{"formula": "Eu(SH)I", "sg": "No. 186", "xc": "r2SCAN+rVV10", "average atomic basin volume of europium from Bader analysis [Å3]": 22.1, "average atomic basin volume of hydrogen from Bader analysis [Å3]": 6.2, "average atomic basin volume of sulfur from Bader analysis [Å3]": 32.0, "average atomic basin volume of iodine from Bader analysis [Å3]": 50.8}